formula; space group; case; functional; D(E) averaged from about 0.4 eV below to about 0.4 eV above E_F [states/eV per atom]
RuNbN2; P-6; at a pressure of 4.5 GPa; PBEsol; 0.617
V2Ti5C2N5; R3m; -; rev-vdW-DF2; 0.453